DFT results

aluminium nitride (AlN), nitrogen self-interstitial adjacent to boron replacing aluminum, charge +1, spin 1, about Cs symmetry, nucleus: N with 1 B at 1.61 Å and 3 Al at 1.90 to 1.96 Å, 2.45 Å from the atom with the most spin, mean of 2 alike | HSE06 hybrid DFT (remark: the ground state is unsure) | isotropic part of the nitrogen-14 hyperfine tensor 4.80 MHz | dipolar hyperfine coupling T of ¹⁴N (A∥ = A_iso + 2T) 1.23 MHz | e²Qq/h (¹⁴N) 1.41 MHz | EFG asymmetry (V_xx − V_yy)/V_zz 0.10 | spin density integrated over the atom's Voronoi cell 0.041 electrons | s contribution to the site's PAW-sphere spin magnetisation 0.004 electrons
wurtzite GaN (space group P63mc), In on Ga's site next to Zn on Ga's site, charge 0, spin 1/2, about Cs symmetry, nucleus: N with 3 Ga at 1.94 to 1.95 Å and 1 Zn at 2.13 Å, with the most spin | DD-PBE0 on HSE06 geometries | isotropic part of the nitrogen-14 hyperfine tensor 15.7 MHz | dipolar hyperfine coupling T of ¹⁴N (A∥ = A_iso + 2T) 19.3 MHz | e²Qq/h (¹⁴N) 2.40 MHz | spin density integrated over the atom's Voronoi cell 0.391 electrons
h-boron nitride, beryllium replacing boron, at the measured lattice, charge 0, spin 1/2, about C2v symmetry, nucleus: N with 2 B at 1.44 Å and 1 Be at 1.58 Å, with the most spin | PBEsol on HSE06 geometries | isotropic part of the nitrogen-14 hyperfine tensor 4.94 MHz | dipolar hyperfine coupling T of ¹⁴N (A∥ = A_iso + 2T) 12.1 MHz | e²Qq/h (¹⁴N) 3.09 MHz | spin density integrated over the atom's Voronoi cell 0.250 electrons